DFT results

| Crystal | Symmetry | Method | Result |
|---|---|---|---|
| LaPt4B | P6/mmm | r2SCAN | per-atom electron population of the occupied B(2p) states 2.5; normalized first moment of the occupied B 2p projected density of states about EF -5.29 eV |
| Sc₈Mg | Fmmm | r2SCAN | per-atom electron population of the occupied Sc(3d) states 1.9; normalized first moment of the occupied Sc 3d projected density of states about EF -0.88 eV |
| C₁₂H₁₃NO₆ | P-1 | r2SCAN+rVV10 | per-atom electron population of the occupied N(2p) states 3.8; VBM-referenced center of mass of the occupied N 2p partial DOS -6.94 eV |
| KPbCoCl5 | C2/c | r2SCAN+U+rVV10 | per-atom electron population of the occupied K(3p) states 6.0; VBM-referenced center of mass of the occupied K 3p partial DOS -12.06 eV; per-atom electron population of the occupied Pb(6s) states 2.0; VBM-referenced center of mass of the occupied Pb 6s partial DOS -5.91 eV; per-atom electron population of the occupied Pb(6p) states 1.2; per-atom electron population of the occupied Co(3d) states 7.2 |
| Bi₃GaSe₆ | Cmc2₁ | r2SCAN+rVV10 | per-atom electron population of the occupied Se(4p) states 4.5; VBM-referenced center of mass of the occupied Se 4p partial DOS -2.07 eV |
| MgMnP | P4/nmm | r2SCAN | per-atom electron population of the occupied Mn(3d) states 5.9; normalized first moment of the occupied Mn 3d projected density of states about EF -2.85 eV; per-atom electron population of the occupied P(3p) states 4.5; normalized first moment of the occupied P 3p projected density of states about EF -4.57 eV |
| Na₆Br₅Cl | C2/m | r2SCAN+rVV10 | per-atom electron population of the occupied Br(4p) states 5.7; VBM-referenced center of mass of the occupied Br 4p partial DOS -0.88 eV; per-atom electron population of the occupied Cl(3p) states 5.8; VBM-referenced center of mass of the occupied Cl 3p partial DOS -1.45 eV |
| Zr₅Ir₆In | Immm | r2SCAN | per-atom electron population of the occupied Zr(4d) states 2.9; normalized first moment of the occupied Zr 4d projected density of states about EF -3.21 eV; per-atom electron population of the occupied Ir(5d) states 8.0; normalized first moment of the occupied Ir 5d projected density of states about EF -3.23 eV; per-atom electron population of the occupied In(5s) states 1.2; normalized first moment of the occupied In 5s projected density of states about EF -6.97 eV |
| BaPt₂AlSn | P2₁/m | r2SCAN | per-atom electron population of the occupied Ba(5p) states 5.9; normalized first moment of the occupied Ba 5p projected density of states about EF -13.40 eV; per-atom electron population of the occupied Pt(5d) states 9.2; normalized first moment of the occupied Pt 5d projected density of states about EF -3.37 eV; per-atom electron population of the occupied Al(3p) states 2.1; normalized first moment of the occupied Al 3p projected density of states about EF -3.28 eV |
| Ni₅Cu₃ | Cmmm | r2SCAN | per-atom electron population of the occupied Ni(3d) states 8.9; normalized first moment of the occupied Ni 3d projected density of states about EF -1.88 eV; per-atom electron population of the occupied Cu(3d) states 9.7; normalized first moment of the occupied Cu 3d projected density of states about EF -3.09 eV |
| LaSc | P4/mmm | r2SCAN | per-atom electron population of the occupied La(5d) states 2.7; normalized first moment of the occupied La 5d projected density of states about EF -1.02 eV; per-atom electron population of the occupied La(4f) states 0.1; normalized first moment of the occupied La 4f projected density of states about EF -0.51 eV; per-atom electron population of the occupied Sc(3d) states 1.6; normalized first moment of the occupied Sc 3d projected density of states about EF -0.76 eV |
| La₂MoSiO₈ | P2₁/c | r2SCAN | per-atom electron population of the occupied Si(3p) states 0.9; VBM-referenced center of mass of the occupied Si 3p partial DOS -3.55 eV; per-atom electron population of the occupied O(2p) states 4.8; VBM-referenced center of mass of the occupied O 2p partial DOS -2.44 eV |
| YPdCuGe2 | I-4m2 | r2SCAN | per-atom electron population of the occupied Ge(4s) states 1.4; normalized first moment of the occupied Ge 4s projected density of states about EF -9.31 eV; per-atom electron population of the occupied Ge(4p) states 3.1; normalized first moment of the occupied Ge 4p projected density of states about EF -3.49 eV |
| NiCuSb₂ | P-3m1 | r2SCAN | per-atom electron population of the occupied Sb(5p) states 3.5; normalized first moment of the occupied Sb 5p projected density of states about EF -3.80 eV |
| ZrCl₂ | P-1 | r2SCAN+rVV10 | per-atom electron population of the occupied Zr(4d) states 2.8; VBM-referenced center of mass of the occupied Zr 4d partial DOS -2.29 eV; per-atom electron population of the occupied Cl(3p) states 5.4; VBM-referenced center of mass of the occupied Cl 3p partial DOS -4.87 eV |
| La₂Pt₃Sb | Fmmm | r2SCAN | per-atom electron population of the occupied Sb(5s) states 1.5; normalized first moment of the occupied Sb 5s projected density of states about EF -9.89 eV; per-atom electron population of the occupied Sb(5p) states 3.5; normalized first moment of the occupied Sb 5p projected density of states about EF -3.27 eV |